Computed values

When tetragonal Ti₃CN₂(100) surface (space group P4/nmm) (slab thickness = 6.0 Å) is calculated with HSE12s (remark: doubtful: it includes the strain energy of another functional's geometry), the surface energy is 3.47 J m-2. We ran r2SCAN+rVV10 on a neutral Se vacancy (site 4 of 4) in InGaSe2 (space group P3m1) (32-atom cell) and found that its calculated largest energy gap near the Fermi level is 0.536 eV and its calculated electronic gap between occupied and empty levels is 0.536 eV. We ran mBEEF on a neutral Mo interstitial in MoO2Cl2 (space group Cc) (30-atom cell, from the pure elements) (remark: doubtful: it includes the strain energy of another functional's geometry) and found that its ΔEf is 0.61 eV. When the (100) facet of triclinic lithium copper oxide (Li₅CuO₄) (space group P-1) (slab thickness = 6.6 Å) is calculated with HISS, the calculated bandgap energy is 3.63 eV. When arsenic substituting for sulfur in rhombohedral radium strontium sulfide (RaSrS₂) (space group R-3m) (1/14 substitution) is calculated with r2SCAN meta-GGA, the total magnetization of the cell is 0.995 Bohr magnetons and the largest local magnetic moment (spin contribution) is 0.340 Bohr magnetons. We ran PET-OMat-S (machine-learned potential) on cubic Mg-Zr-Pd-Zn compound MgZrPdZn(110) surface (space group F-43m) (slab thickness = 18.3 Å) and found that its surface energy is 1.30 J m-2. We ran r2SCAN+SOC on Ruddlesden-Popper distrontium titanate(100) surface (slab thickness = 5.8 Å) and found that its VBM depth below vacuum is 3.97 eV. When the (100) facet of tetragonal cerium ruthenium silicide (CeRuSi₃) (space group I4mm) (slab thickness = 8.3 Å) is calculated with HSE06 hybrid DFT (remark: doubtful: it includes the strain energy of another functional's geometry), the surface energy is 1.59 J m-2. When tetragonal SnGeSi₄(100) surface (space group I-4m2) (6.0 Å slab, dangling bonds saturated with H) is calculated with HSE06 hybrid DFT, the slab thickness between the outermost non-H nuclei is 4.123 Å and the d_min (non-H atoms only) is 2.338 Å. When monoclinic CoTeBr (space group Cm) is calculated with GW (G0W0 from r2SCAN), the calculated largest energy gap near the Fermi level is 1.614 eV and the calculated electronic gap between occupied and empty levels is 1.614 eV. When orthorhombic CuAgIn₄Sb₂Se₄ (space group C222) is calculated with rSCAN (remark: doubtful: it includes the strain energy of another functional's geometry), the mixing energy relative to CuIn₂SbSe₂ and AgIn₂SbSe₂ in the I-4m2 structure is -3.022 meV atom⁻¹. We ran DFT (PBEsol) on a neutral W vacancy in WPt6Ag (space group P4/mmm) (32-atom cell, from the pure elements) and found that its ΔEf is 2.03 eV.